Relaxed structures from a DFT study of Zn on Mg's site in Mg3CdTe4 (P-43m)

They can include metastable forms and reference structures, such as a clean host or a free molecule. Learned potentials proposed many of the starting structures, and made any amorphous part.

A periodic cell (Cd6Mg17Te24Zn), relaxed in r2SCAN+rVV10 with forces of up to 0.12 eV/Å left:
48
Lattice="6.4584 -6.4584 6.4584 6.4584 -6.4584 -6.4584 6.4584 12.9167 0" pbc="T T T"
Cd 6.445 -6.411 -6.417
Te 11.284 -1.644 -4.816
Te 8.077 1.638 -4.814
Te 11.276 4.825 -4.812
Te 8.016 -4.74 -4.741
Mg 9.648 -6.437 -3.221
Zn 6.452 -3.226 -3.232
Mg 9.657 -0.025 -3.235
Mg 12.918 3.218 -3.227
Mg 9.703 6.492 -3.229
Te 4.886 -4.736 -1.71
Te 8.016 -1.712 -1.708
Te 11.277 -4.848 -1.611
Te 14.548 -1.647 -1.642
Te 11.261 1.617 -1.645
Te 17.723 1.647 -1.631
Te 4.803 1.651 -1.617
Te 8.101 4.84 -1.644
Te 14.556 4.808 -1.618
Mg 9.701 -9.683 0.043
Cd 12.907 -6.491 0.033
Cd 6.449 -6.423 -0.044
Mg 3.24 -3.215 -0.028
Mg 9.654 -3.238 -0.017
Mg 16.139 -3.231 0.008
Cd 6.442 -0.04 -0.036
Cd 12.912 -0.004 -0.009
Mg 3.196 3.235 0.028
Mg 9.677 3.225 -0.003
Cd 6.453 6.455 0.001
Te 8.093 -4.84 1.641
Te 4.798 -1.621 1.644
Te 11.26 -1.639 1.616
Te 8.074 1.609 1.607
Te 14.53 1.642 1.646
Te 11.275 4.849 1.605
Te 8.103 8.1 1.616
Te 11.344 -8.159 1.722
Mg 9.702 -6.473 3.242
Mg 6.45 -3.229 3.225
Mg 12.9 -3.216 3.234
Mg 9.68 0.004 3.222
Mg 6.451 3.197 3.232
Mg 12.898 3.259 3.231
Mg 9.679 6.461 3.225
Te 8.069 -8.063 4.844
Te 8.087 -1.634 4.822
Te 11.273 1.638 4.822

A periodic cell (Cd6Mg17Te24Zn, charge +2), relaxed in r2SCAN+rVV10 with forces of up to 0.20 eV/Å left:
48
Lattice="6.4584 -6.4584 6.4584 6.4584 -6.4584 -6.4584 6.4584 12.9167 0" pbc="T T T"
Te 8.106 1.59 -4.725
Te 11.256 4.799 -4.747
Te 8.227 -4.259 -4.25
Mg 9.844 -0.062 -3.372
Mg 9.619 6.494 -3.27
Zn 5.88 -3.208 -3.2
Mg 12.914 3.169 -3.207
Mg 9.738 -6.435 -3.025
Te 8.257 -2.233 -2.225
Te 11.25 -11.185 -1.663
Te 8.1 4.819 -1.688
Te 11.513 -4.903 -1.6
Te 14.65 -1.614 -1.584
Te 11.262 1.565 -1.639
Te 4.744 1.667 -1.635
Te 14.504 4.831 -1.632
Te 11.19 8.09 -1.599
Mg 9.81 -3.408 -0.053
Mg 9.714 3.257 -0.074
Cd 6.554 6.532 -0.098
Cd 12.917 -0.041 -0.02
Mg 16.063 3.233 0.014
Mg 3.329 3.396 0.05
Cd 12.894 6.453 -0.002
Mg 9.629 9.735 0.015
Cd 13.042 -6.539 0.101
Mg 16.128 -3.29 0.062
Cd 6.107 0.403 0.387
Te 11.195 -8.055 1.638
Te 8.053 -4.78 1.577
Te 11.248 -1.682 1.566
Te 8.219 1.622 1.626
Te 14.493 1.636 1.61
Te 5.077 4.828 1.599
Te 11.251 4.846 1.613
Te 8.099 8.124 1.624
Te 4.745 -1.602 1.684
Mg 9.592 -6.397 3.212
Mg 6.493 -3.185 3.217
Mg 12.894 -3.21 3.219
Mg 9.747 -0.059 3.246
Mg 12.867 3.223 3.187
Mg 9.676 6.489 3.199
Mg 6.63 3.235 3.274
Te 8.126 -1.659 4.84
Te 11.267 1.646 4.824
Te 14.529 4.837 4.794
Cd 12.475 6.118 6.108

A periodic cell (Cd6Mg17Te24Zn, charge -2), relaxed in r2SCAN+rVV10 with forces of up to 0.12 eV/Å left:
48
Lattice="6.4584 -6.4584 6.4584 6.4584 -6.4584 -6.4584 6.4584 12.9167 0" pbc="T T T"
Te 11.268 -1.566 -4.826
Te 8.086 1.695 -4.798
Te 11.377 4.788 -4.83
Te 8.059 -4.775 -4.748
Zn 5.3 -4.338 -4.342
Mg 9.929 6.751 -3.407
Mg 12.886 -3.196 -3.255
Mg 9.611 -6.459 -3.185
Mg 9.569 -0.045 -3.158
Mg 6.484 3.301 -3.176
Mg 12.978 3.26 -3.147
Te 7.935 -1.765 -1.788
Te 11.227 -4.744 -1.66
Te 1.737 -1.688 -1.655
Te 11.221 1.656 -1.673
Te 8.214 4.96 -1.74
Te 14.538 -1.624 -1.627
Te 4.858 1.708 -1.562
Te 8.231 -8.214 -1.489
Te 5 -4.802 -1.506
Mg 9.564 -3.134 -0.062
Cd 6.555 -0.066 -0.074
Cd 12.859 -6.358 -0.008
Mg 3.333 -3.276 0.037
Mg 16.154 -3.195 0.046
Cd 0.124 -0.014 -0.005
Cd 12.789 -0.029 -0.036
Mg 9.654 3.286 -0.035
Cd 6.517 6.439 -0.034
Cd 6.541 -6.523 0.061
Mg 3.181 3.241 0.056
Mg 9.9 -9.86 0.297
Te 14.367 1.598 1.623
Te 8.081 1.672 1.619
Te 11.413 -7.982 1.713
Te 8.146 -4.809 1.681
Te 11.22 -1.662 1.654
Te 4.824 -1.559 1.666
Te 11.27 4.788 1.669
Te 8.084 8.111 1.656
Mg 9.784 -6.419 3.247
Mg 6.446 -3.214 3.208
Mg 9.659 0.025 3.231
Mg 9.696 6.476 3.221
Mg 12.898 3.226 3.284
Te 4.876 -4.864 4.803
Te 8.064 -1.593 4.844
Te 11.252 1.631 4.865

A periodic cell (Cd6Mg17Te24Zn, charge -1, atomic moments summing to 0.4 μB), relaxed in r2SCAN+rVV10 with forces of up to 0.10 eV/Å left:
48
Lattice="6.4584 -6.4584 6.4584 6.4584 -6.4584 -6.4584 6.4584 12.9167 0" pbc="T T T"
Te 8.042 -4.787 -4.774
Te 11.263 -1.585 -4.806
Te 8.103 1.662 -4.784
Te 11.328 4.832 -4.83
Zn 5.552 -4.049 -4.043
Mg 9.651 -6.437 -3.199
Mg 12.884 -3.218 -3.24
Mg 6.438 3.249 -3.205
Mg 12.926 3.229 -3.208
Mg 9.801 6.566 -3.249
Mg 9.594 -0.059 -3.126
Te 7.934 -1.786 -1.793
Te 1.687 -1.68 -1.673
Te 8.134 4.87 -1.685
Te 4.917 -4.82 -1.555
Te 11.253 -4.78 -1.62
Te 14.543 -1.631 -1.634
Te 11.253 1.64 -1.64
Te 4.836 1.67 -1.561
Te 14.619 4.747 -1.59
Mg 9.603 -3.114 -0.068
Cd 6.568 -0.077 -0.081
Cd 6.555 -6.496 0.034
Cd 12.935 -6.403 -0.013
Mg 3.281 -3.223 0.023
Mg 16.14 -3.206 0.036
Cd 0.099 -0.027 -0.016
Cd 12.886 0.003 -0.001
Mg 3.193 3.254 0.045
Mg 9.672 3.256 -0.008
Cd 6.484 6.443 -0.008
Mg 9.808 -9.729 0.119
Te 4.825 -1.571 1.647
Te 11.254 -1.629 1.641
Te 14.524 1.626 1.639
Te 8.075 1.655 1.623
Te 11.284 4.823 1.641
Te 8.101 8.102 1.64
Te 11.348 -8.021 1.668
Te 8.147 -4.798 1.652
Mg 6.443 -3.222 3.202
Mg 9.676 0.033 3.224
Mg 12.898 3.212 3.231
Mg 9.699 6.472 3.238
Mg 9.738 -6.419 3.26
Te 4.868 -4.846 4.83
Te 8.087 -1.619 4.814
Te 11.268 1.641 4.854

A periodic cell (Cd12Mg35Te48Zn), relaxed in r2SCAN+rVV10:
96
Lattice="6.4584 12.9167 6.4584 6.4584 6.4584 -12.9167 -6.4584 12.9167 -6.4584" pbc="T T T"
Te 1.569 21.075 -17.675
Mg 0.001 16.143 -16.144
Mg 3.203 19.397 -16.139
Te 4.802 27.452 -14.555
Te 4.828 14.541 -14.537
Te 1.632 17.737 -14.548
Cd 6.456 6.49 -12.887
Mg 3.255 9.688 -12.888
Cd 0.001 12.918 -12.913
Cd 6.461 12.898 -12.89
Mg 3.23 16.147 -12.911
Cd 0 19.406 -12.943
Mg 3.204 22.6 -12.938
Cd 6.456 25.834 -12.917
Te 1.648 14.537 -11.272
Te 8.095 14.557 -11.273
Te 4.825 17.743 -11.279
Te -1.624 17.759 -11.297
Te 1.632 21.012 -11.277
Te 4.813 24.19 -11.295
Te 8.095 27.464 -11.276
Te 4.893 11.225 -11.217
Mg 3.255 6.483 -9.691
Mg -0.002 9.692 -9.684
Zn 6.458 9.688 -9.69
Mg -3.234 12.92 -9.68
Mg 3.255 12.897 -9.68
Mg 9.661 12.89 -9.687
Mg -0.002 16.147 -9.689
Mg 6.461 16.153 -9.684
Mg 3.228 19.377 -9.685
Mg 9.69 19.378 -9.681
Mg 6.461 22.609 -9.684
Mg 3.23 25.829 -9.69
Te 4.89 8.159 -8.158
Te 8.023 11.218 -8.153
Te 1.63 11.288 -8.09
Te -1.651 14.563 -8.079
Te 4.826 14.558 -8.093
Te 1.633 17.741 -8.09
Te 8.095 17.745 -8.087
Te 4.821 21.016 -8.091
Te 1.636 24.199 -8.09
Te 8.108 24.195 -8.075
Te 4.822 27.467 -8.094
Mg 3.234 3.235 -6.459
Cd 0.006 6.463 -6.463
Mg -3.232 9.691 -6.451
Mg 3.254 9.694 -6.481
Cd -0.002 12.923 -6.455
Cd 6.461 12.895 -6.483
Mg 3.234 16.149 -6.456
Mg 9.688 16.147 -6.455
Cd -0.001 19.378 -6.454
Cd 6.461 19.383 -6.457
Mg 3.227 22.605 -6.451
Mg -3.253 16.153 -6.433
Te 1.65 8.102 -4.838
Te -1.649 11.298 -4.814
Te 4.828 11.283 -4.823
Te 8.093 14.535 -4.838
Te 1.64 14.554 -4.822
Te -1.632 17.74 -4.82
Te 4.829 17.746 -4.822
Te 11.284 17.738 -4.82
Te 1.631 21.015 -4.812
Te 8.091 21.014 -4.819
Te 4.82 24.203 -4.818
Mg 0.002 3.232 -3.231
Mg -3.225 6.456 -3.224
Mg 3.23 6.46 -3.23
Mg -0.001 9.687 -3.229
Mg 6.457 9.689 -3.225
Mg 3.234 12.917 -3.23
Mg 0.003 16.145 -3.229
Mg 6.472 16.148 -3.236
Mg 3.23 19.375 -3.227
Mg -0.007 22.607 -3.212
Te 1.634 4.825 -1.636
Te 4.821 8.095 -1.633
Te 1.638 11.282 -1.634
Te -1.634 14.553 -1.636
Te 4.83 14.558 -1.639
Te 1.636 17.74 -1.633
Te 8.112 17.756 -1.643
Te 4.819 21.016 -1.634
Te 1.625 24.217 -1.611
Mg 3.23 9.689 0.007
Cd 0.002 12.921 0.002
Cd 6.459 12.919 0.001
Mg 3.234 16.147 0.001
Te 4.827 11.285 1.639
Te 1.64 14.556 1.639
Te 8.096 14.556 1.633
Te 4.83 17.746 1.632
Te 4.824 14.56 4.822

A periodic cell (Cd6Mg17Te24Zn, charge +2), relaxed in HSE06:
48
Lattice="6.4584 -6.4584 6.4584 6.4584 -6.4584 -6.4584 6.4584 12.9167 0" pbc="T T T"
Te 11.252 4.798 -4.751
Te 8.11 1.591 -4.733
Te 8.26 -4.234 -4.227
Mg 9.846 -0.057 -3.378
Mg 9.614 6.486 -3.267
Zn 5.877 -3.205 -3.201
Mg 12.91 3.171 -3.205
Mg 9.744 -6.433 -3.021
Te 8.292 -2.255 -2.246
Te 11.244 -11.184 -1.666
Te 8.096 4.814 -1.684
Te 11.511 -4.895 -1.602
Te 14.645 -1.616 -1.584
Te 11.262 1.562 -1.641
Te 4.743 1.674 -1.637
Te 14.502 4.836 -1.637
Te 11.182 8.087 -1.594
Mg 9.716 3.254 -0.073
Cd 6.55 6.526 -0.093
Mg 9.813 -3.41 -0.047
Cd 12.917 -0.044 -0.018
Mg 16.055 3.235 0.011
Mg 3.334 3.4 0.048
Cd 12.896 6.453 0.002
Mg 9.621 9.733 0.022
Cd 13.042 -6.533 0.093
Mg 16.131 -3.288 0.056
Cd 6.101 0.406 0.388
Te 11.188 -8.047 1.629
Te 8.052 -4.778 1.578
Te 11.249 -1.684 1.57
Te 8.216 1.619 1.625
Te 14.493 1.634 1.613
Te 5.071 4.827 1.602
Te 11.254 4.845 1.614
Te 8.092 8.12 1.631
Te 4.744 -1.602 1.689
Mg 9.589 -6.394 3.213
Mg 6.492 -3.184 3.219
Mg 12.897 -3.213 3.216
Mg 9.747 -0.059 3.248
Mg 12.867 3.22 3.188
Mg 9.673 6.486 3.2
Mg 6.629 3.234 3.269
Te 8.128 -1.66 4.841
Te 11.271 1.644 4.824
Te 14.527 4.835 4.793
Cd 12.472 6.116 6.102

A periodic cell (Cd6Mg17Te24Zn), relaxed in HSE06:
48
Lattice="6.4584 -6.4584 6.4584 6.4584 -6.4584 -6.4584 6.4584 12.9167 0" pbc="T T T"
Cd 6.444 -6.425 -6.427
Te 8.023 -4.766 -4.759
Te 11.285 -1.637 -4.817
Te 8.078 1.636 -4.815
Te 11.28 4.827 -4.814
Mg 9.655 -6.443 -3.218
Zn 6.451 -3.226 -3.228
Mg 9.659 -0.022 -3.232
Mg 12.917 3.219 -3.227
Mg 9.698 6.487 -3.232
Te 4.875 -4.758 -1.689
Te 8.025 -1.694 -1.688
Te 11.28 -4.846 -1.614
Te 14.547 -1.642 -1.641
Te 4.804 1.648 -1.617
Te 11.266 1.617 -1.642
Te 17.728 1.639 -1.629
Te 8.096 4.842 -1.643
Te 14.551 4.813 -1.618
Mg 9.697 -9.687 0.034
Cd 12.91 -6.486 0.028
Cd 6.45 -6.432 -0.033
Mg 3.236 -3.214 -0.022
Mg 9.657 -3.239 -0.016
Mg 16.139 -3.228 0.008
Cd 6.444 -0.029 -0.03
Cd 12.912 -0.005 -0.008
Mg 3.199 3.237 0.026
Mg 9.678 3.228 -0.007
Cd 6.452 6.458 -0.003
Te 8.088 -4.837 1.64
Te 4.802 -1.618 1.639
Te 11.26 -1.636 1.616
Te 8.08 1.615 1.61
Te 14.528 1.64 1.641
Te 11.274 4.845 1.609
Te 8.098 8.097 1.615
Te 11.332 -8.143 1.703
Mg 9.696 -6.469 3.243
Mg 6.446 -3.228 3.227
Mg 12.899 -3.216 3.232
Mg 9.68 0.004 3.224
Mg 6.454 3.202 3.231
Mg 12.899 3.257 3.23
Mg 9.679 6.461 3.224
Te 8.069 -8.065 4.844
Te 8.084 -1.633 4.823
Te 11.274 1.64 4.823

A periodic cell (Cd6Mg17Te24Zn, charge -2), relaxed in HSE06:
48
Lattice="6.4584 -6.4584 6.4584 6.4584 -6.4584 -6.4584 6.4584 12.9167 0" pbc="T T T"
Te 8.087 -4.801 -4.769
Te 11.275 -1.57 -4.828
Te 8.084 1.694 -4.802
Te 11.379 4.775 -4.833
Zn 5.318 -4.329 -4.331
Mg 9.925 6.746 -3.416
Mg 12.89 -3.199 -3.253
Mg 9.624 -6.466 -3.181
Mg 9.579 -0.038 -3.167
Mg 6.481 3.302 -3.182
Mg 12.975 3.252 -3.149
Te 11.241 -4.751 -1.657
Te 1.725 -1.682 -1.654
Te 7.972 -1.724 -1.746
Te 11.226 1.65 -1.663
Te 8.202 4.955 -1.731
Te 14.536 -1.62 -1.625
Te 4.86 1.71 -1.567
Te 8.22 -8.209 -1.494
Te 4.967 -4.83 -1.473
Mg 9.576 -3.145 -0.057
Cd 6.546 -0.06 -0.072
Cd 12.867 -6.357 -0.011
Mg 3.322 -3.267 0.041
Mg 16.152 -3.197 0.045
Cd 0.115 -0.015 -0.009
Cd 12.792 -0.028 -0.031
Mg 3.186 3.244 0.049
Mg 9.658 3.285 -0.034
Cd 6.514 6.444 -0.032
Cd 6.54 -6.524 0.066
Mg 9.896 -9.872 0.291
Te 14.351 1.598 1.623
Te 8.083 1.666 1.616
Te 11.381 -7.952 1.684
Te 8.138 -4.808 1.681
Te 11.219 -1.652 1.651
Te 4.833 -1.563 1.663
Te 11.268 4.793 1.668
Te 8.085 8.105 1.654
Mg 6.45 -3.213 3.209
Mg 9.661 0.027 3.232
Mg 9.697 6.474 3.221
Mg 9.773 -6.413 3.251
Mg 12.893 3.23 3.282
Te 4.88 -4.867 4.787
Te 8.066 -1.592 4.84
Te 11.253 1.632 4.865

A periodic cell (Cd6Mg17Te24Zn, charge -1, net moment 1 μB), relaxed in HSE06:
48
Lattice="6.4584 -6.4584 6.4584 6.4584 -6.4584 -6.4584 6.4584 12.9167 0" pbc="T T T"
Te 8.065 -4.807 -4.79
Te 11.268 -1.588 -4.809
Te 8.099 1.662 -4.79
Te 11.33 4.823 -4.828
Zn 5.562 -4.05 -4.047
Mg 9.793 6.559 -3.257
Mg 9.66 -6.444 -3.195
Mg 12.891 -3.22 -3.242
Mg 12.927 3.226 -3.205
Mg 6.44 3.252 -3.21
Mg 9.601 -0.051 -3.137
Te 7.966 -1.751 -1.758
Te 1.681 -1.67 -1.664
Te 8.126 4.871 -1.676
Te 11.263 -4.785 -1.621
Te 14.545 -1.63 -1.632
Te 11.258 1.636 -1.634
Te 4.838 1.67 -1.568
Te 14.61 4.756 -1.587
Te 4.892 -4.837 -1.542
Mg 9.609 -3.126 -0.062
Cd 6.562 -0.07 -0.076
Cd 6.55 -6.493 0.037
Cd 12.937 -6.401 -0.013
Mg 3.275 -3.22 0.026
Mg 16.143 -3.208 0.034
Cd 0.087 -0.022 -0.015
Cd 12.886 0.001 -0.003
Mg 3.199 3.256 0.039
Mg 9.674 3.254 -0.008
Cd 6.48 6.447 -0.007
Mg 9.801 -9.736 0.113
Te 11.325 -8.006 1.65
Te 4.83 -1.575 1.646
Te 11.256 -1.625 1.636
Te 8.082 1.65 1.623
Te 14.511 1.622 1.636
Te 11.287 4.824 1.641
Te 8.098 8.098 1.639
Te 8.136 -4.799 1.654
Mg 6.445 -3.219 3.207
Mg 9.679 0.029 3.226
Mg 12.902 3.217 3.235
Mg 9.698 6.47 3.235
Mg 9.731 -6.417 3.263
Te 4.865 -4.847 4.821
Te 8.085 -1.614 4.818
Te 11.271 1.641 4.851

A periodic cell (Cd6Mg17Te24Zn, charge +2), relaxed in DD-RSH-CAM with forces of up to 0.11 eV/Å left:
48
Lattice="6.4584 -6.4584 6.4584 6.4584 -6.4584 -6.4584 6.4584 12.9167 0" pbc="T T T"
Te 8.114 1.596 -4.732
Te 11.247 4.795 -4.748
Te 8.282 -4.231 -4.225
Mg 9.851 -0.05 -3.38
Mg 9.609 6.478 -3.264
Zn 5.872 -3.205 -3.201
Mg 12.907 3.173 -3.205
Mg 9.75 -6.44 -3.018
Te 8.312 -2.257 -2.248
Te 11.239 -11.182 -1.671
Te 8.097 4.804 -1.685
Te 11.508 -4.888 -1.608
Te 14.649 -1.62 -1.587
Te 11.259 1.568 -1.643
Te 4.74 1.676 -1.641
Te 14.502 4.834 -1.643
Te 11.162 8.076 -1.583
Mg 9.716 3.253 -0.071
Cd 6.551 6.526 -0.093
Mg 9.818 -3.412 -0.041
Cd 12.917 -0.043 -0.018
Mg 16.051 3.235 0.005
Mg 3.338 3.404 0.041
Cd 12.894 6.449 0.007
Mg 9.615 9.732 0.028
Cd 13.042 -6.529 0.088
Mg 16.132 -3.288 0.056
Cd 6.106 0.402 0.383
Te 11.168 -8.035 1.617
Te 8.053 -4.772 1.582
Te 11.248 -1.687 1.576
Te 8.219 1.624 1.629
Te 14.5 1.637 1.618
Te 5.068 4.824 1.605
Te 11.249 4.837 1.622
Te 8.091 8.123 1.639
Te 4.741 -1.607 1.69
Mg 9.584 -6.389 3.214
Mg 6.489 -3.184 3.22
Mg 12.898 -3.216 3.215
Mg 9.747 -0.056 3.246
Mg 12.868 3.218 3.188
Mg 9.672 6.485 3.199
Mg 6.632 3.237 3.268
Te 8.132 -1.662 4.835
Te 11.267 1.647 4.82
Te 14.531 4.83 4.789
Cd 12.474 6.118 6.104

A periodic cell (Cd6Mg17Te24Zn), relaxed in DD-RSH-CAM:
48
Lattice="6.4584 -6.4584 6.4584 6.4584 -6.4584 -6.4584 6.4584 12.9167 0" pbc="T T T"
Cd 6.442 -6.43 -6.432
Te 8.04 -4.775 -4.769
Te 11.283 -1.641 -4.814
Te 8.083 1.642 -4.812
Te 11.275 4.822 -4.81
Mg 9.66 -6.446 -3.217
Zn 6.451 -3.226 -3.227
Mg 9.664 -0.018 -3.233
Mg 12.916 3.218 -3.228
Mg 9.693 6.482 -3.233
Te 4.856 -4.768 -1.681
Te 8.043 -1.684 -1.678
Te 11.278 -4.84 -1.619
Te 14.55 -1.646 -1.644
Te 11.264 1.622 -1.643
Te 17.722 1.642 -1.634
Te 4.803 1.653 -1.622
Te 8.097 4.835 -1.644
Te 14.554 4.809 -1.624
Mg 9.693 -9.689 0.03
Cd 12.913 -6.481 0.023
Cd 6.45 -6.437 -0.028
Mg 3.231 -3.214 -0.017
Mg 9.662 -3.239 -0.011
Mg 16.139 -3.228 0.007
Cd 6.444 -0.024 -0.025
Cd 12.912 -0.006 -0.008
Mg 3.204 3.239 0.023
Mg 9.678 3.228 -0.007
Cd 6.451 6.458 -0.004
Te 8.091 -4.831 1.644
Te 4.8 -1.624 1.643
Te 11.258 -1.638 1.621
Te 8.085 1.622 1.615
Te 14.53 1.643 1.644
Te 11.268 4.839 1.615
Te 8.099 8.099 1.621
Te 11.315 -8.135 1.694
Mg 9.693 -6.464 3.244
Mg 6.446 -3.228 3.228
Mg 12.9 -3.215 3.231
Mg 9.681 0.005 3.223
Mg 6.454 3.204 3.23
Mg 12.898 3.255 3.231
Mg 9.678 6.459 3.225
Te 8.074 -8.071 4.838
Te 8.09 -1.636 4.818
Te 11.269 1.644 4.819

A periodic cell (Cd6Mg17Te24Zn, charge -1, net moment 1 μB), relaxed in DD-RSH-CAM:
48
Lattice="6.4584 -6.4584 6.4584 6.4584 -6.4584 -6.4584 6.4584 12.9167 0" pbc="T T T"
Te 8.087 -4.812 -4.796
Te 11.267 -1.592 -4.805
Te 8.102 1.667 -4.787
Te 11.326 4.815 -4.824
Zn 5.572 -4.046 -4.041
Mg 9.789 6.556 -3.261
Mg 9.665 -6.447 -3.192
Mg 12.892 -3.22 -3.242
Mg 12.926 3.224 -3.204
Mg 9.603 -0.049 -3.141
Te 7.979 -1.747 -1.755
Te 1.683 -1.673 -1.667
Te 8.128 4.865 -1.678
Te 11.263 -4.78 -1.624
Te 14.548 -1.635 -1.636
Te 11.253 1.638 -1.637
Te 4.837 1.676 -1.573
Te 14.613 4.751 -1.593
Te 4.874 -4.843 -1.533
Mg 9.611 -3.129 -0.06
Cd 6.559 -0.068 -0.075
Cd 6.551 -6.496 0.04
Cd 12.94 -6.398 -0.016
Mg 3.271 -3.218 0.03
Mg 16.143 -3.209 0.034
Cd 0.082 -0.022 -0.015
Cd 12.885 0 -0.003
Mg 3.204 3.259 0.036
Mg 9.674 3.254 -0.008
Cd 6.479 6.448 -0.006
Mg 9.798 -9.74 0.11
Te 11.309 -7.997 1.644
Te 11.252 -1.628 1.639
Te 14.51 1.627 1.641
Te 8.085 1.654 1.626
Te 11.282 4.819 1.645
Te 8.1 8.101 1.643
Te 8.139 -4.794 1.658
Te 4.828 -1.58 1.65
Mg 6.445 -3.219 3.207
Mg 12.898 -3.205 3.247
Mg 9.679 0.029 3.225
Mg 12.901 3.217 3.236
Mg 9.698 6.469 3.234
Mg 9.727 -6.413 3.266
Te 4.861 -4.842 4.812
Te 8.09 -1.618 4.813
Te 11.266 1.645 4.847

A periodic cell (Cd6Mg17Te24Zn, charge -2), relaxed in DD-RSH-CAM:
48
Lattice="6.4584 -6.4584 6.4584 6.4584 -6.4584 -6.4584 6.4584 12.9167 0" pbc="T T T"
Te 8.112 -4.808 -4.777
Te 11.274 -1.574 -4.824
Te 8.086 1.698 -4.799
Te 11.376 4.766 -4.828
Zn 5.336 -4.317 -4.318
Mg 9.92 6.744 -3.423
Mg 12.891 -3.199 -3.253
Mg 9.632 -6.469 -3.177
Mg 9.582 -0.036 -3.17
Mg 6.48 3.303 -3.185
Mg 12.974 3.247 -3.15
Te 11.241 -4.746 -1.658
Te 1.726 -1.685 -1.657
Te 7.986 -1.72 -1.743
Te 11.222 1.652 -1.666
Te 8.202 4.948 -1.731
Te 14.539 -1.624 -1.629
Te 4.858 1.715 -1.572
Te 8.222 -8.214 -1.501
Te 4.947 -4.838 -1.464
Mg 9.578 -3.147 -0.055
Cd 6.544 -0.058 -0.071
Cd 12.872 -6.356 -0.015
Mg 3.317 -3.263 0.045
Mg 16.152 -3.198 0.045
Cd 0.109 -0.015 -0.009
Cd 12.791 -0.029 -0.031
Mg 3.192 3.248 0.045
Mg 9.66 3.284 -0.033
Cd 6.512 6.446 -0.031
Cd 6.543 -6.527 0.071
Mg 9.892 -9.879 0.29
Te 14.344 1.603 1.628
Te 8.086 1.669 1.619
Te 11.362 -7.943 1.677
Te 8.143 -4.803 1.684
Te 11.215 -1.655 1.654
Te 4.831 -1.567 1.667
Te 11.263 4.79 1.671
Te 8.089 8.107 1.658
Mg 6.45 -3.214 3.208
Mg 9.662 0.027 3.231
Mg 9.696 6.474 3.22
Mg 9.768 -6.409 3.255
Mg 12.889 3.231 3.282
Te 4.876 -4.863 4.777
Te 8.071 -1.596 4.833
Te 11.247 1.636 4.861
